optB86b-vdW gives a vertically stacked bilayer of PtSSe over HfS2 (PtSSe ordered Se-Pt-S from below) at the midway point between AbC AbC and AbC BcA stacking (anion positions in capital letters, lowest plane first, strained to remove the lattice mismatch) (remark: not checked against measurements) a change in electrostatic potential from the bottom vacuum to the top vacuum of -670.5 mV.

RPBE//rev-vdW-DF2 gives the reaction Si2Cl6* → SiCl2SiCl3* + Cl* on Si-terminated PtSi(011) (axes b < a < c) precovered with 5.7 Cl per nm² (slab area 1.58 × 10⁻¹⁴ cm² per cell) (remark: the surface itself rearranges; DFT didn't follow the whole path; the reactant is unbound in this method, so this means little) a forward barrier E_a,fwd, referenced to the adsorbed reactant of 3.48 eV.

DFT-r2SCAN gives Zn at the Σ9 (111)/(-1-15)[1-10] asymmetric tilt grain boundary in fcc Cu (one solute atom per 1.00 nm²) (remark: only its sign was checked against measurements) a Rice-Wang change in work of separation per solute atom, solute at its most stable site on either fracture surface (negative if embrittling) of -0.17 eV and a change in the Griffith work of interfacial separation due to the solute (most stable site on either fracture surface) of -0.03 J m⁻².

r²SCAN+rVV10 predicts that CoCp(CO)2 adsorbed on a free monolayer of WS2 (adsorbed as the whole molecule, 0.72 per square nanometre) has a minimum nonbonded Co(ads)···S(surf) distance of 3.90 Å.

DD-r²SCAN gives a vacant oxygen site next to substitutional magnesium on the hafnium site in ordered Hf0.5Zr0.5O2 [Pc] (O site, 2 Hf + 1 Zr neighbours at a mean 2.11 Å, net moment 1 μB at charge +1 and 0 μB at charge 0) (remark: one charge is never the lowest (negative U); the host also self-traps holes; such values missed their lab check) a vertical photoionization energy for hole emission from charge state +1 of 2.61 eV.

r²SCAN-D4//ωB97X-D3(BJ) predicts that the gas-phase dissociation MnCp(C2Me2)(CO) → MnCp(C2Me2) + CO (C2Me2: 2-butyne) (remark: not checked against measurements; a ground state's spin is unsure) has a bond dissociation energy (BDE) at 0 K of 1.02 eV.

ωB97M-V/SMD//B3LYP-D4 gives the aqueous cleavage of the Si-Ge bond of Si(GeH3)(OH)2-GeH3 (a cluster model of SiGe) by F⁻ (no further explicit waters, etchant at 1 mol/L, associative path) (remark: this method missed its lab check; with so few waters the barrier may be far off; ωB97M-V's barriers for Ge and SiGe are far above those from measured etch rates) an effective activation Gibbs energy at 25 °C (maximum rise above the lowest preceding minimum, reactants included) of 17.5 kJ/mol and a lg(k/s⁻¹) per bond from Eyring theory at 25 °C and c(etchant) = 1 mol/L of 9.7.

HSE06+D3(BJ) gives a V_O carrying 2 extra F atoms near the amorphous Al2O3/single-layer WSe2 interface (d_int = 1.7 Å (in a-Al2O3, from interface #1)) (remark: one site in one model; not checked against measurements) a binding energy (positive if bound) relative to 2 separate atoms of interstitial F 4.1 Å into the amorphous Al2O3 (Fermi level at mid-gap of monolayer WSe2) of 4.27 eV and a binding energy (positive if bound) relative to 2 separate atoms of interstitial F 4.1 Å into the amorphous Al2O3 (Fermi level at the CBM of monolayer WSe2) of 2.52 eV.

binary-encounter-Bethe (BEB) theory on G0W0 levels//ωB97X-D3(BJ) predicts that gaseous ZnMe(iPr) (name: isopropyl(methyl)zinc) (remark: not checked against measurements) has a total electron-impact ionization cross section Q_ion(70 eV) of 15.5 Å², a total electron-impact ionization cross section Q_ion(100 eV) of 15.2 Å², a total electron-impact ionization cross section Q_ion(200 eV) of 12.4 Å², a total electron-impact ionization cross section Q_ion(500 eV) of 7.64 Å² and a total electron-impact ionization cross section Q_ion(1000 eV) of 4.77 Å².

DFT-r2SCAN gives a Zn atom (bonded to 4 O; to 5 O without the defect; 3.87 Å from the defect) at an O vacancy holding one H (charge +1; as H on metal; the missing O was bonded to 2 In and 2 Zn; nearest metals Zn at 2.0 Å, In at 2.1 Å, In at 2.1 Å, Ga at 3.7 Å and Ga at 3.7 Å) in amorphous In-Ga-Zn oxide (In:Ga:Zn = 5:1:6) (remark: not checked against measurements; a learned potential made the glass; includes a lasting rearrangement of the glass; without the cell's charged background, about 0.2 eV higher per unit of positive charge; with the core hole its sign may differ) an initial-state contribution to the Zn 1s binding energy shift from the average over Zn atoms in the defect-free film of 0.09 eV and a Zn 1s binding energy shift without final-state effects, relative to the same atom in the absence of the defect of 0.06 eV.

harmonic transition-state theory on RPBE//rev-vdW-DF2 predicts that the reaction Ru(cymene)(chd)* → Ru(chd)* + cymene* on Ru(0001) precovered with 5.0 H per nm² (1.59 nm² cell, chd: 1,3-cyclohexadiene, cymene: p-cymene) (remark: the search may have missed a lower arrangement of the layer; any barrier to entering the layer is left out; DFT didn't follow the whole path; may be too fast, as any rise to the separated fragments isn't counted) has a log10 of the probability of reaction per impinging gas molecule at 300 °C, provided the layer does not block it of -24.3.

HSE06 ΔSCF on r²SCAN+rVV10 geometries gives a C atom (in C4H10AlO3; bonded to 3 H and C) of the adsorbed product of the step O-AlEt2* + O3 → O-AlEt(CH2CH2-OOOH)* (earlier: AlEt3 monomer binds at O-H and loses Et as C2H6) on hydroxylated α-Al2O3(0001), with 15.3 bridging OH per nm² (coverage 0.73 per nm²) (remark: not checked against measurements; the product may have lower forms) a C 1s XPS chemical shift vs. C bonded to 3 H and one C in gaseous triethylaluminium of -1.78 eV.

DFT-PBEsol gives the band of the antisymmetric C-H stretch of CH3 bonded to Si (6 modes per cell) at the reacting site before the step O-SiMe3* + ZrCl4 → O-ZrCl3* + SiMe3Cl (earlier: SiMe3(NMe2) binds at O-H and loses NMe2 as HNMe2) on alpha-cristobalite SiO2 (101) surface carrying 4.9 × 10¹⁴ single silanols/cm² (computational cell 1.6 nm² in area) a mean length of the bonds involved in the stretch of 1.104 Å.

r²SCAN+rVV10 gives one H2O molecule in amorphous Hf2Si2O5N2 (at one cell's lowest site, centred 2.17 Å from the nearest atom of the undisturbed glass, closest contact H to O 1.76 Å, at rest) (remark: a learned potential made the glass; for the intact gas, which may also react with the glass) a 7th largest harmonic wavenumber of the guest species with the host immobilized of 370 1/cm, a 8th largest harmonic wavenumber of the guest species with the host immobilized of 320 1/cm and a 9th largest harmonic wavenumber of the guest species with the host immobilized of 240 1/cm.

r²SCAN+rVV10 gives the reaction Zn(C2H5)2(g) → ZnC2H5* + C2H5* (dissociative adsorption; ZnC2H5 goes to the As atom and C2H5 to the Ga atom) at two bonded surface atoms (bare Ga and bare As) on clean (2×2)-reconstructed GaAs(111)A surface (slab model with a 1.66 nm² lateral cell) a ΔE_ZPE of adsorption, prior to reaction of 0.00 eV and a change in the product's energy relative to the separated reactants on including ZPE of 0.03 eV.

RPBE//rev-vdW-DF2 predicts that the reaction Ir(CH2CHCH)(CO)3* → Ir(CO)3* + CH2CHCH* on Ir(100) (remark: this method puts whole depositions too far uphill) has an energy change of the surface reaction, each species adsorbed on its own of -0.43 eV.

HISS predicts that an O vacancy near the interface of nitrided SiO2 on 4H-SiC(11-20) (2.0 Å into the amorphous SiO2 from interface 1, at a site bonded to 2 Si, Fermi level at the VBM of 4H-SiC, against O2 molecules) (remark: one site in one model; not checked against measurements) has a defect formation energy in charge state +2 of 5.48 eV, a defect formation energy in charge state +1 of 6.35 eV and a defect formation energy in charge state 0 of 5.81 eV.

DFT-PBEsol gives substitutional boron on the phosphorus site in ZB InP (neutral charge state, spin magnetic moment 2 μ_B) (remark: rough, as its electronic state depends on the k-points; sensitive to a small gap between the defect's levels) an on-site force constant of B along the softest direction of 7.8 eV/Å², an intermediate principal on-site spring constant k_mid of boron of 7.8 eV/Å² and an on-site IFC of B (stiffest axis) of 10.9 eV/Å².

binary-encounter-Bethe (BEB) theory on G0W0 levels//ωB97X-D3(BJ) gives gaseous HfCl2(OMe)2 (name: dichlorodimethoxohafnium) (remark: not checked against measurements) a total electron-impact ionization cross section Q_ion(12 eV) of 0.284 Å², a total electron-impact ionization cross section Q_ion(15 eV) of 2.70 Å², a total electron-impact ionization cross section Q_ion(20 eV) of 7.25 Å², a total electron-impact ionization cross section Q_ion(30 eV) of 13.7 Å², a total electron-impact ionization cross section Q_ion(50 eV) of 19.1 Å² and a total electron-impact ionization cross section Q_ion(70 eV) of 20.3 Å².

ωB97M-V/C-PCM//B3LYP-D4 predicts that the aqueous cleavage of the Si-Si bond of Si(OH)F-Si on an edge of a ten-atom cage cut from silicon and capped with H, as on a (100) face (a cluster model of silicon) by water (helped by NH3) (3 further explicit waters, etchant at 1 mol/L, associative path) (remark: this method missed its lab check) has a ΔG of the reactant complex vs. separated reactants (25 °C) of 9.9 kJ/mol, a ΔG at 25 °C from the separated reactants to the first transition state (Si–O bond formation with hydrogen transfer) of 50.7 kJ/mol, a Gibbs free energy at 25 °C of adduct intermediate Int1 referenced to the infinitely separated reactants of 8.2 kJ/mol, a free energy of the second transition state (Si–Si bond breaking) with respect to the isolated reactants at 25 °C of 34.3 kJ/mol, a free energy of intermediate 2, with the bond cleaved and a new group on the centre, relative to the isolated reactants at 25 °C of 1.5 kJ/mol and a G(TS3, H transfer) − G(isolated reactants) at 25 °C of 16.3 kJ/mol.

DFT-r2SCAN predicts that a Ga atom (bonded to 4 O; 3.40 Å from the defect) at interstitial H (charge -1; as H on metal; nearest metals In at 1.8 Å, In at 2.2 Å, In at 2.5 Å, Ga at 3.0 Å and Ga at 3.2 Å) in amorphous In-Ga-O with In:Ga = 1:1 (remark: not checked against measurements; a learned potential made the glass; usually not the lowest form at this charge; without the cell's charged background, about 0.2 eV higher per unit of positive charge; with the core hole its sign may differ) has an initial-state contribution to the Ga 1s binding energy shift from the average over Ga atoms in the defect-free film of 0.27 eV and a Ga 1s binding energy shift without final-state effects, relative to the same atom in the absence of the defect of -0.20 eV.

DFT-r2SCAN predicts that Cd in solid solution in PtAl2 [Fm-3m] (chemical potentials bounded by the elemental phases or spontaneous vacancy formation, competing compounds not considered) (remark: this method missed its lab check) has an equilibrium E_a for Al-vacancy-assisted diffusion from the ground-state site, Pt-rich of 1.85 eV and an equilibrium activation energy Q for diffusion via Al vacancies in the Al-rich limit, measured from its lowest-energy site of 4.16 eV.

DFT-HSE06 predicts that interstitial copper next to substitutional sulfur on the oxygen site in monoclinic HfO2 [P2_1/c] (charge 0, spin 1/2, on the O site with 3 Hf at a mean 2.08 Å, about C1 symmetry, nucleus: S with 1 Cu at 2.20 Å and 3 Hf at 2.42 to 2.54 Å, part of the defect, 2.2 Å from the atom with the most spin) (remark: this charge is never the stable one; the isotropic part lacks core polarization) has an A_iso(³³S) of 2.39 MHz and a ³³S axial hyperfine coupling constant b (where A∥ = a + 2b) of 0.75 MHz.

PBEsol ΔSCF on r²SCAN geometries gives substitutional magnesium on the gallium site next to substitutional hafnium on the gallium site in beta-Ga2O3 [C2/m] (charge 0, on the Ga site with 6 O at 1.94 to 2.07 Å, atom: O with 2 Ga at 1.86 to 2.02 Å, 1 Hf at 2.10 Å and 1 Mg at 2.19 Å, 2.1 Å from the defect) (remark: such values missed their lab check) an O 1s XPS chemical shift vs. the equivalent site in the defect-free crystal of -0.03 eV and an O 1s core-level binding energy shift relative to the average over O sites in the perfect crystal of 0.08 eV.